Simulation summary

Ca2RhNbO6 [No. 14] / r2SCAN shifted to the HSE06 gap / static refractive index n(0): 2.34 / high-frequency relative permittivity: 5.47 / refractive index at 589 nm: 2.46 / optical anisotropy Δn in the long-wavelength limit: 0.038 / 589 nm birefringence: 0.051 / direct optical absorption onset E_onset at 1 μm⁻¹: 2.87 eV
calcium zirconium oxide [No. 148] / r2SCAN shifted to the HSE06 gap / static refractive index n(0): 1.91 / high-frequency relative permittivity: 3.65 / refractive index at 589 nm: 1.94 / optical anisotropy Δn in the long-wavelength limit: 0.073 / 589 nm birefringence: 0.078 / reciprocal dispersive power: 44 [measured: CaZrO3 (orthorhombic perovskite, Pnma): refractive index = 2.06 (at 589 nm, greatest principal value)]